First-principles data

Compound & Case & Method & Remark & Result \\
\hline
unsupported 6-cation-layer ZrO$_2$ (001) slab cleaved from the tetragonal P42/nmc phase & Miller indices referred to a 3.6 × 3.6 × 5.2 Å cell, under +3% biaxial strain, clean surfaces, symmetry-constrained & r²SCAN+rVV10 & not checked against measurements; keeps its phase only while its symmetry is held; the k-mesh can miss a band edge & two-surface average ionization energy (IE) 7.22 eV; mean electron affinity of the two faces 3.63 eV; calculated bandgap (counting any surface states) 3.59 eV \\
unsupported 8-cation-layer Hf$_{0.5}$Zr$_{0.5}$O$_2$ (112) slab cleaved from the tetragonal P42/nmc phase & indexing basis (a, b, c) = (3.6, 3.6, 5.2) Å, interleaved Hf and Zr planes, ε$_∥$ = +1.5% (biaxial), both faces bare & HSE06 on r²SCAN+rVV10 geometries & this method missed its lab check; it may have no barrier to the lower form; only metastable; the k-mesh can miss a band edge & ionisation energy from the bulk band edge (mean of both faces) 7.83 eV \\
a free-standing (101) film of 12 cation layers cut from non-polar orthorhombic (Pbcn) HfO2 & indexed on a 4.9 × 5.7 × 5.2 Å cell, bare & one-shot HSE06 on r²SCAN+rVV10 orbitals and geometries & not checked against measurements; the k-mesh can miss a band edge & two-surface average ionization energy (IE) 7.51 eV; mean electron affinity of the two faces 1.97 eV; calculated bandgap (counting any surface states) 5.54 eV \\